Simulation summary

Q: What does ωB97M-V//r2SCAN+rVV10 give for the reaction AsH3(g) + Cl* → AsH2* + HCl(g) (exchange with a surface group; the molecule's H atom bonds to the surface group's Cl atom, and the rest of the molecule stays on the surface) at a surface Al atom on otherwise clean AlSb(110) (a neighbouring Sb bears H, 1.61 nm² cell) (remark: not checked against measurements)?
A: The energy of adsorption before reaction, with negative values for bound states is -0.99 eV and the E$_{rxn}$ (separated products vs. separated reactants) is 1.27 eV.